PBEsol, for its lowest face predicts that trigonal ClCu2HIrLa4Si3 (space group P3m1) has a surface energy of 0.42 J/m² and a work function of 3.49 eV.